Calculated properties

silicon (Fd-3m), Si-site Ag impurity at the 90-degree Shockley partial dislocation, Burgers vector 1/6⟨112⟩, line along ⟨110⟩, glide plane (111), core structure: glide set, with the double-period reconstruction, one defect per 15.4 Å of line; HSE06 on r2SCAN geometries (remark: the same calculation in r2SCAN missed its lab check); segregation energy from the bulk (charge state 0) to the dislocation core (charge state -1), Fermi level at mid-gap, sign chosen so that positive means attraction: 1.38 eV; segregation energy to the dislocation for charge state +1, sign chosen so that positive means attraction: 1.31 eV; segregation energy to the dislocation for charge state 0, sign chosen so that positive means attraction: 1.20 eV; segregation energy to the dislocation for charge state -1, sign chosen so that positive means attraction: 1.58 eV